| formula | space group | theory | result |
|---|---|---|---|
| Mn3Al4 | I4/mmm | PET-OMat-S (machine-learned potential) | ΔHf -0.23 eV/atom |
| intermetallic SrAuSn3 | I4mm, no. 107 | SCAN+rVV10 | N(E) within ~0.2 eV of EF 0.264 states/eV per atom |